Simulation summary

Crystal, Space group, Case, Functional, Remark, Result
AuBiO2, -, "(001) film, about 12 Å thick (on the ordered crystal's own axes), with Y for the outermost Bi", r²SCAN, -, CBM depth below vacuum 2.45 eV
Ag6Y2Ca, P6/mmm, "neutral H at an interstitial site, relative to the pure elements, supercell of 27 atoms", OFR2, doubtful: it includes the strain energy of another functional's geometry, formation enthalpy -0.21 eV
Ru7Nb6Ta, P-1, "Nb-site Hf (8-fold site), site fraction 1/12", r²SCAN, -, N(E) within ~0.4 eV of EF 0.429 states/eV per atom
InAg8 (100), I4/mmm, thickness t = 17.3 Å, r²SCAN, -, mean NN distance 2.868 Å; distance between the top and bottom atomic planes of the slab 15.83 Å; shortest nearest-neighbor distance 2.814 Å